* Al3Co4W (I4/mmm): EAM (force field) elastic stiffness constant C11 178.6 GPa, elastic stiffness constant C12 34.34 GPa, elastic stiffness constant C13 105.2 GPa, elastic stiffness constant C33 149.1 GPa, elastic stiffness constant C44 59.66 GPa